Calculated properties

According to LDA, monoclinic (P21/c) ZrO2 with Mg on 6.25% of the cation sites and Mo on 6.25% of the cation sites (stress-free, one quasi-random Zr28Mg2Mo2O64 cell) (remark: not checked against measurements) has an orientationally averaged ε<sub>∞</sub> of 5.52.
At the HSE06 level, polar orthorhombic (Pca21) ZrO2 with Ga on 3.12% of the cation sites and V on 3.12% of the cation sites (stress-free, one quasi-random Zr30GaVO64 cell) (remark: not checked against measurements) shows an orientationally averaged ε<sub>∞</sub> of 4.71.